Computed values

transition-state theory with Eckart tunneling on PBE0-D3(BJ)//ωB97X-D3(BJ) predicts that the gas-phase reaction Mo(N(CH3)2)4 + C6H5OH → Mo(OC6H5)(N(CH3)2)3 + HN(CH3)2 (second reactant: a molecular model of a phenolic hydroxyl; surface modeled: an oxidised carbon mask, or a resist) (remark: not checked against measurements; overstated, as the saddle lies below the reactants) has a log10 rate constant (cm3 molecule-1 s-1, 100 °C, high-P limit) of -14.0, a log10 rate constant (cm3 molecule-1 s-1, 200 °C, high-P limit) of -14.4, a log10 rate constant (cm3 molecule-1 s-1, 300 °C, high-P limit) of -14.6 and a log10 rate constant (cm3 molecule-1 s-1, 400 °C, high-P limit) of -14.7.